We ran DFT (r2SCAN) on the 193Ir Mössbauer spectrum of Fe6IrGe (R-3m) and found that its isomer shift against Ir metal (Ir) is 0.88 mm/s.

We ran r2SCAN shifted to the HSE06 gap on Cl1 F5 Rb2 Tc1 (I4mm, #107) and found that its refractive index at long wavelengths is 1.57, its electronic permittivity is 2.45, its refractive index at 589 nm is 1.58, its birefringence at long wavelengths is 0.069, its birefringence at 589 nm is 0.077 and its Abbe number is 48.

We ran DFT (r2SCAN) on Al2 Mg1 Pd9 (P4/mmm, #123) and found that its energy of formation is -0.6 eV per atom.

We ran r2SCAN+rVV10 on Br6 Cd2 Na1 Tl1 (C2/c, #15) and found that its electrons per atom (filled shells, Tl 6s) is 2.0, its band centre from the valence band top (filled shells, Tl 6s) is -3.19 eV, its electrons per atom (filled shells, Tl 6p) is 0.8, its electrons per atom (filled shells, Cd 4d) is 10, its band centre from the valence band top (filled shells, Cd 4d) is -7.73 eV and its electrons per atom (filled shells, Br 4p) is 5.6.

We ran DFT (r2SCAN) on Na2CdThS4 (P2/m) and found that its band centre from the valence band top (filled shells, S 3p) is -1.66 eV.

We ran DFT (r2SCAN) on Cu3MnGa2Se6 (Fdd2) and found that its volume is 22 Å³ per atom.

When Cu9 In2 Mg1 (R-3m, #166) is calculated with DFT (r2SCAN), the interband ε2 (3 eV) is 8.5 and the interband ε2 (5 eV) is 5.1.

We ran DFT (r2SCAN) on the Mössbauer signal from 121Sb nuclei in Pt1 Rh2 Sb1 (Immm, #71) and found that its isomer shift against InSb (Sb) is 2.63 mm/s, its quadrupole coupling (Sb) is -5.59 mm/s, its field gradient Vzz (Sb) is 12.8 ×10²¹ V/m² and its field gradient's asymmetry (Sb) is 0.35.

We ran DFT (r2SCAN) on Sr2Mg12In7 (P-3) and found that its field gradient Vzz (Sr) is -2.37 ×10²¹ V/m², its field gradient's asymmetry (Sr) is 0.00, its quadrupole coupling size (Sr) is 17.5 MHz and its highest NQR line (Sr) is 2.91 MHz.

When Ag1 Br8 Li2 Pu1 (P-1, #2) is calculated with r2SCAN+rVV10, the electron mass (at 2° from [1−10]) is 0.46 m_e, the electron mass (at 20° from the normal to the ab plane) is 5.8 m_e and the electron mass (at 17° from [111]) is 38 m_e.

We ran DFT (r2SCAN) on Ba2PdZn4Ga3 (P-4m2) and found that its mean Bader basin volume (Ba) is 25.9 Å³, its mean Bader basin volume (Pd) is 23.1 Å³, its mean Bader basin volume (Zn) is 18.8 Å³ and its mean Bader basin volume (Ga) is 22.3 Å³.

We ran DFT (r2SCAN) on La2 Na1 O6 Sb1 (R-3, #148) and found that its quadrupole coupling size (La) is 89.0 MHz, its highest NQR line (La) is 19.1 MHz, its field gradient Vzz (Sb) is -0.165 ×10²¹ V/m², its field gradient's asymmetry (Sb) is 0.00, its quadrupole coupling size (Sb) is 2.16 MHz and its highest NQR line (Sb) is 0.649 MHz.

We ran DFT (r2SCAN) on Sr2CaPd9 (R-3m) and found that its plasma frequency is 2.87 eV, its rms Fermi velocity is 2.57 ×10⁵ m/s, its resistivity times mean free path is 19.3 ×10⁻¹⁶ Ω m², its lowest plasma frequency is 2.25 eV, its highest plasma frequency is 3.13 eV and its resistivity times mean free path along best axis is 16.3 ×10⁻¹⁶ Ω m².

We ran r2SCAN+rVV10 on Au1 Bi1 Sr1 (P63/mmc, #194) and found that its field gradient Vzz (Sr) is 0.55 ×10²¹ V/m², its field gradient's asymmetry (Sr) is 0.00, its quadrupole coupling size (Sr) is 4.08 MHz, its highest NQR line (Sr) is 0.680 MHz, its field gradient Vzz (Bi) is -57.3 ×10²¹ V/m² and its field gradient's asymmetry (Bi) is 0.00.

When Pd2 Pt6 Zn1 (P42/mnm, #136) is calculated with DFT (r2SCAN), the energy of formation is -0.2 eV per atom.

We ran r2SCAN+rVV10 on Sr8AgBi5 (I-4) and found that its energy above hull is 19 meV/atom, its cohesive energy is 3.26 eV/atom, its density is 6.00 g/cm³ and its formation energy with spin-orbit coupling is -0.992 eV/atom.

We ran r2SCAN+rVV10 on Cr1 Cs1 Pu1 S3 (Cmcm, #63) and found that its states at Fermi level with spin-orbit coupling is 0.42 per eV per atom.

We ran DFT (r2SCAN) on Cr2Ni9Pd (P4/mmm) and found that its states at the Fermi level is 1.01 per eV per atom.

When Fr1 Ga1 P1 (Immm, #71) is calculated with r2SCAN+rVV10, the volume is 33 Å³ per atom.

When Ge2 Hf1 O7 Sn1 (C2, #5) is calculated with DFT (r2SCAN), the mean electron mass is 1.70 electron masses.

We ran DFT (r2SCAN) on YTi2 (Cmcm) and found that its reflectance (450 nm) is 56 %, its reflectance (550 nm) is 54 %, its reflectance (633 nm) is 57 % and its reflectance (650 nm) is 57 %.

When Ca3 Pt4 Zn4 (Immm, #71) is calculated with DFT (r2SCAN) (remark: metallic, and in good metals electrons carry most of the heat), the bulk over shear modulus is 3.07, the longitudinal sound speed is 3.86 km/s, the transverse sound speed is 1.84 km/s, the mean sound speed is 2.07 km/s, the Debye temperature is 231 K and the minimum lattice thermal conductivity is 0.59 W/(m K).

When Ag1 Fe1 Zr2 (P4/mmm, #123) is calculated with DFT (r2SCAN), the colour CIELAB (L*) is 76, the colour CIELAB (a*) is -2, the colour CIELAB (b*) is 4 and the colour CIELAB (C*) is 4.

We ran DFT (r2SCAN) on Cu1 Ni3 Se8 (C2/m, #12) and found that its states at the Fermi level per eV per atom of its element (Cu 3d) is 0.26, its states at the Fermi level per eV per atom of its element (Ni 3d) is 0.47 and its states at the Fermi level per eV per atom of its element (Se 4p) is 0.41.